1. F–Si(100)(2×1) with one Si–F bond per dimer atom, surface F atom (bonded to Si, and to Al of the adsorbate; level with the adsorbate-free surface's top heavy atom) beside intact adsorbed AlMe2(OiPr), θ = 0.85 nm⁻²: r2SCAN ΔSCF on r2SCAN+rVV10 geometries (remark: its lab check passed, but had no case like this; at best metastable, as a reacted form is lower) E_B(F 1s) (adsorbate-free surface E_vac = 0, calibrated to one experimental line) 693.20 eV